Hf(OEt)4 adsorbed on Ru(0001), with a quarter layer of O in hcp hollows (2×2), coverage 0.57 per nm², intact / r²SCAN+rVV10 / length of the shortest adsorbate-to-surface Hf-Ru bond 2.79 angstrom / length of the shortest adsorbate-to-surface Hf-O bond 2.20 angstrom / length of the shortest adsorbate-to-surface O-Ru bond 2.16 angstrom / largest Δd(Hf-O) on adsorption 0.238 angstrom / largest Δd(C-O) on adsorption 0.044 angstrom / largest Δd(C-H) on adsorption 0.023 angstrom